Computed values

InGaB6N4P4 [Cm, No. 8] was studied in PBEsol, where its DOS near E_F (about ±0.4 eV) equals 0.111 states/eV per atom.

Bi on the Cu site in HgBa2CuO4 [P4/mmm, No. 123] (substitution level 1/4) was studied in LDA (remark: doubtful), where its DOS near E_F (about ±0.4 eV) equals 0.223 states/eV per atom.